Calculated properties

HfCoCu4 [F-43m] by DFT (PBEsol) => net magnetic moment μ 0.08 Bohr magnetons per atom
MnFeCd [Pnma] by hybrid DFT (HSE06) => net magnetic moment μ 2.44 Bohr magnetons per atom
CuV2O6 [P-1], +2% [001] uniaxial strain by DFT (r2SCAN) => net magnetic moment μ 0.11 Bohr magnetons per atom
Ta2MnAu9 [P4/mmm] by DFT (PBEsol) (remark: doubtful) => net magnetic moment μ 0.40 Bohr magnetons per atom
Fe6CoMn2Ni3 [P4mm], using the Fe6CoPt2Ni3 cell parameters by DFT (PBEsol) (remark: doubtful) => net magnetic moment μ 1.60 Bohr magnetons per atom
Ti4TaCrB4 [P3m1] by DFT (r2SCAN) => net magnetic moment μ 0.22 Bohr magnetons per atom
TiVPtS6 [Cm], on the lattice of TiVPtSe6 by MS-B86bl => net magnetic moment μ 0.11 Bohr magnetons per atom
AgNi7 [R-3m] by DFT (PBEsol) => net magnetic moment μ 0.50 Bohr magnetons per atom
LiFe2B2 [I4/mmm] by hybrid DFT (HSE06) => net magnetic moment μ 0.00 Bohr magnetons per atom
Cu2Sb-type MnAlGe by DFT (r2SCAN) => net magnetic moment μ 0.72 Bohr magnetons per atom; vs expt.: saturation moment per atom = 0.567 μB (Cu2Sb type, spontaneous moment)
MoNi7 [Fm-3m] by MS-PBEl => net magnetic moment μ 0.26 Bohr magnetons per atom
Co3Ge [Cmcm], moments aligned ferromagnetically by DFT (PBEsol) => net magnetic moment μ 0.74 Bohr magnetons per atom
PuAl3 [R-3m], +2.4% uniaxial strain along [11-20] by DFT (PBEsol) (remark: not the ground state) => net magnetic moment μ 1.35 Bohr magnetons per atom
UCuSn [P63/mmc], +3% (0001) biaxial strain, out-of-plane dimension fixed by PBEsol+SOC => net magnetic moment μ 0.79 Bohr magnetons per atom
SrMnSb2 [P4/nmm] by DFT (PBEsol) => net magnetic moment μ 0.00 Bohr magnetons per atom
MgVCo4Ga2 [P4/mmm], using the MgVRh4Ga2 cell parameters by DFT (r2SCAN) (remark: doubtful) => net magnetic moment μ 0.44 Bohr magnetons per atom
Fe5GaSi2 [I4/mmm], using the Fe5GaGe2 cell parameters by DFT-LDA => net magnetic moment μ 0.36 Bohr magnetons per atom
GdNbO4 [C2/c] by hybrid DFT (HSE06) => net magnetic moment μ 1.17 Bohr magnetons per atom
Tl2MnSiSe4 [I-42m] by HISS => net magnetic moment μ 0.00 Bohr magnetons per atom
CrNbF6 [P4/mmm], moments aligned ferromagnetically by DFT (r2SCAN) => net magnetic moment μ 0.20 Bohr magnetons per atom
Co4Pd4PtRu4 [I4/m], on the lattice of Co4Pd4PtNi4 by BEEF-vdW => net magnetic moment μ 0.48 Bohr magnetons per atom
TiMnTe4 [C2/m] by DFT (r2SCAN) => net magnetic moment μ 0.56 Bohr magnetons per atom
Fe2TlTe3 [Cmcm], moments alternating up-down-up-down by DFT (r2SCAN) => net magnetic moment μ 0.00 Bohr magnetons per atom
RuCrSb2 [Pmc21] by vdW-DF-C09 => net magnetic moment μ 0.72 Bohr magnetons per atom